DFT results

Within ωB97M-V with measured sublimation enthalpies and rev-vdW-DF2's formation energy of the solid, the reaction 5 NbF5(g) + 37/4 SiHCl3(g) + 37/4 H2(g) → Nb5Si3(s) + 25/4 SiF4(g) + 111/4 HCl(g) (remark: this method missed its lab check) is found to have a reaction enthalpy at 298 K of 2.21 eV.

The (5,1) DSSF on (0001) in SiC (P6$_{3}$mc, no. 186) (6H polytype, Zhdanov notation read towards the Si face, fault repeat distance 45 Å) was studied in HSE06 on r2SCAN geometries, where its calculated E$_{g}$ without the fault equals 2.913 eV.

C_Ti in C49-TiSi$_{2}$(021) (Si termination, site depth 4.5 Å) (axes a < c < b, C relaxes off the site) was studied in RPBE on rescaled rev-vdW-DF2 geometries (remark: the same calculation in rev-vdW-DF2 missed its lab check on pure metals; the real surface would probably be partly covered by its own adatoms), where its substitution energy of C for Ti (C referenced to gas-phase CH$_{4}$ minus 2 H$_{2}$, Ti to solid Ti) equals 5.79 eV.

the reaction Ti(N(CH3)2)2Cl2* + AlH3* → Ti(N(CH3)2)2Cl* + AlH3Cl* on Al-terminated Al3Ti(110) was studied in rev-vdW-DF2 (remark: this method puts whole depositions too far uphill), where its energy of reaction with all species adsorbed separately equals 0.00 eV.